DFT results

Sr2CuFeO3S in P4/nmm, no. 129 | DFT-r2SCAN | K_0: 101 GPa
C6H8GdNO9S in P-1, no. 2 | r²SCAN+rVV10 | K_0: 24 GPa
Na3Mg2US6 in C2/m, no. 12 | DFT-r2SCAN | K_0: 51 GPa
L12 Pt3In in Pm-3m | DFT-r2SCAN | K_0: 220 GPa
Sc12MgAl3 in P4/mmm, no. 123 | DFT-r2SCAN | K_0: 62 GPa
Ag2F5 in P-1, no. 2 | DFT-r2SCAN | K_0: 27 GPa
YCu2P2 in P-3m1, no. 164 | DFT-r2SCAN | K_0: 111 GPa
CsSbClF3 in I-42m, no. 121 | DFT-r2SCAN | K_0: 16 GPa
Zr2AlGe3 in Amm2, no. 38 | DFT-r2SCAN | K_0: 116 GPa
Ba2GeS4 in Pnma, no. 62 | r²SCAN+rVV10 | K_0: 39 GPa
Bi4Au3O12 in Im-3, no. 204 | DFT-r2SCAN | K_0: 139 GPa
Mg6Pd5Cu in Immm, no. 71 | DFT-r2SCAN | K_0: 98 GPa
BaCa2LaNi in P4/mmm, no. 123 | DFT-r2SCAN | K_0: 25 GPa
AsN2Se2 in C2/m | r²SCAN+rVV10 | K_0: 19 GPa
Y2CoGa in Amm2, no. 38 | DFT-r2SCAN | K_0: 63 GPa
VRuRh4 in Cmmm | DFT-r2SCAN | K_0: 280 GPa